formula  symmetry  theory  C44 [GPa]  isotropic Poisson ratio (VRH)  polycrystalline longitudinal sound velocity [km/s]  S-wave velocity of the polycrystalline material [km/s]  ΘD (elastic) [K]
ZrHfGa4  P6/mmm  PET-OMat-S (machine-learned potential)  57.50  0.328  4.334  2.191  279.9